Calculated properties

CaBaCs4H8 in #129 by DD-r²SCANH with spin-orbit coupling → theoretical band gap 3.34 eV
CuK3S2 in #214 by r2SCAN → theoretical least direct gap 2.10 eV
Zr6Ga2C3Bi2 in #164 by r²SCAN+rVV10 → volume 19.0 Å³/atom
palmierite-type strontium orthovanadate by r²SCAN+U → energy of formation -3.06 eV/atom
W17Ta5GeSb in #107 by r2SCAN → energy of formation -0.04 eV/atom
CeTaC2 in Pnma by r2SCAN → net moment 0.00 μB/atom
Ni3Sc in #115, (0 0 1) surface plane by r2SCAN → surface energy 1.98 J/m2
CsC8Te in C2/m by r²SCAN+rVV10 → density 3.14 g/cm³, energy above competing phases 69 meV/atom, cohesive energy 6.65 eV/atom, states at Fermi level 0.19 per eV per atom
YKS2 in #166 by r²SCAN+rVV10 → energy of formation -2.21 eV/atom
GaZnAgTe3 in #8 by r²SCAN+rVV10 → bulk modulus 50 GPa
Na8Ca in I4/mmm, (301) surface by r2SCAN → work function 2.90 eV
SnPbBaF6 in #129 by r²SCAN+U → bulk modulus 34 GPa
ZnTi4Se8I in R3m by r²SCAN+rVV10 (remark: the magnetic order is undecided) → net moment 0.06 μB/atom
Cd3Mg3Ag4Li2F18 in #127 by r²SCAN+rVV10 → theoretical band gap 1.94 eV
HfInKTeSe6 in #149 by r²SCAN+rVV10 → energy of formation -0.87 eV/atom
Al3InS4 in #194 by r²SCAN+rVV10 → bulk modulus 34 GPa
Mo4TaZr3C8 in #194 by r2SCAN → bulk modulus 305 GPa
SrTe2O7 in #13 by r2SCAN → bulk modulus 58 GPa
Rb4Ca3WO8 in P63/mmc by r²SCAN+rVV10 → net moment 0.00 μB/atom
MgIn7V7O32S in #1 by r²SCANh → density 4.53 g/cm³, energy above competing phases 18 meV/atom
CsMgBi in Cmcm by r2SCAN → volume 40.6 Å³/atom
Sn2CaBa in #59 by r2SCAN → density 4.91 g/cm³, energy above competing phases 23 meV/atom, cohesive energy 3.44 eV/atom, states at Fermi level 0.37 per eV per atom
Zn3Ga6Ge2SiAs3P9 in Cm by r2SCAN → bulk modulus 83 GPa
Bi2Sb3As3O12 in #2 by r2SCAN → shear modulus 16 GPa, Young's modulus 39 GPa
YNiGe in Imm2 by r2SCAN → volume 18.1 Å³/atom
NaMg5Nb5O17(SO4) in P1 by r²SCANh → volume 12.8 Å³/atom
tellurium trioxide in #167, (02-21) surface plane by r2SCAN → surface energy 1.45 J/m2
Ni5SiBi in #63 by LDA → bulk modulus 93 GPa
Al2N3H3 in Cmc21 by HSE06 → theoretical least direct gap 4.92 eV
Fe4Ge(BO3)4(SO4)2 in P-3 by r²SCAN+U+rVV10 → exfoliation energy 17.9 meV/Å²
InMgAsTe in #156 by r²SCAN+rVV10 → energy of formation -0.66 eV/atom
Ti3CsO6 in #71 by r2SCAN (remark: the magnetic order is undecided) → largest atomic moment 0.26 μB, magnetisation 0.08 T, size of the spin polarisation at Fermi level 100 %, lead of parallel spins over the best other order 0.0 meV per magnetic atom